At the transition-state theory on HSE06-D3(BJ)//r2SCAN+rVV10 level, HfCl4 adsorbed on a full inhibitor layer of (dimethylamino)trimethylsilane (bound by SiMe3(NMe2) + H* → SiC3H9* + C2H7N; 2.0 per nm²) on OH/NH-covered β-Si3N4(0001), with 6.0 OH nm⁻² and 6.0 NH nm⁻² (1.50 nm² surface unit cell, gas-phase pressure of 10 Pa) (remark: not checked against measurements; the slab has a lower form; with estimated vibrations) shows a lg θ_eq for molecular adsorption at 250 °C, with no reactions considered of -9.2.
At the r2SCAN level, an O atom (bonded to 3 In and 1 Ga; 2.51 Å from the defect) at interstitial H (charge +1; as a hydroxyl; nearest metals Ga at 2.4 Å, In at 2.6 Å, In at 2.9 Å, In at 2.9 Å and In at 3.1 Å) in a-InGaZnO (In:Ga:Zn = 3:2:1) (remark: such values missed their lab check; a learned potential made the glass; includes a lasting rearrangement of the glass) shows a ¹⁷O QCC (C_Q) of 2.29 MHz and an EFG asymmetry parameter η of 0.63.
At the r2SCAN+rVV10 level, one N2 molecule in HfSiO4 in non-crystalline form (lowest-energy site in one cell, centered 2.59 Å from the nearest atom of the pristine glass, shortest contact N–O 2.65 Å) (remark: not checked against measurements; a learned potential made the glass) shows a solution energy E_sol (gas-phase reference, negative = bound) of -0.03 eV and a ZPE correction to the solution energy of 0.05 eV.
At the B3LYP-D4/C-PCM level, TS3 (aqueous Si–Ge cleavage by HF2⁻, SiH(GeH3)2-GeH3 cluster model of SiGe) (3 further explicit waters, etchant at 1 mol/L, associative path; at this point: Si-F forms and H transfer) shows a Si-Ge bond distance (bond to the leaving group) of 4.349 angstrom, an imaginary frequency magnitude of 111 cm-1, a silicon–fluorine separation along the forming bond of 2.365 angstrom and an angle between the forming bond and the leaving-group bond of 93 deg.
At the transition-state theory on CCSD(T)//PBE0-D3(BJ) level, the gas-phase reaction SiH2(NHtBu)2 + HF → SiHF(NHtBu)2 + H2 (remark: not checked against measurements; the barrier from the reactants' complex may be much higher) shows a log10(k_obs/s⁻¹) under pseudo-first-order conditions, 100 Pa co-reactant, 200 °C of -10.5, a log10(k_obs/s⁻¹) under pseudo-first-order conditions, 100 Pa co-reactant, 300 °C of -8.2 and a log10(k_obs/s⁻¹) under pseudo-first-order conditions, 100 Pa co-reactant, 400 °C of -6.6.
According to rev-vdW-DF2, PF3 adsorbed on Al/Co-terminated CoAl(110) (remark: this method missed its lab check on binding energies) has a ΔG_ads (harmonic approximation, 200 °C, 10 Pa) of -0.66 eV, a ΔG_ads (harmonic approximation, 300 °C, 10 Pa) of -0.41 eV and a ΔG_ads (harmonic approximation, 400 °C, 10 Pa) of -0.16 eV.
According to scalar-relativistic r2SCAN, the P + Cs system (two neutral atoms in free space) (cesium projectile, phosphorus target at rest, energies in the laboratory system, classical scattering by the repulsive branch of the lowest state identified) (remark: not checked against measurements) has a S_n at 529 eV of 767 eV Å², a S_n at 1587 eV of 1340 eV Å², a S_n at 5291 eV of 2170 eV Å² and a S_n at 15873 eV of 3080 eV Å².
At the HSE06 level, interstitial Ag in alpha-quartz SiO2 in P3221 (charge +2, spin 1/2, about C2 symmetry, nucleus: Si with 4 O at 1.57 to 1.69 Å, 2.88 Å from the atom with the most spin, mean of 2 alike) (remark: the isotropic part lacks core polarization) shows a ²⁹Si isotropic hf coupling (A_xx + A_yy + A_zz)/3 of 6.79 MHz and an anisotropic ²⁹Si hyperfine constant b (A∥ = a + 2b) of 0.35 MHz.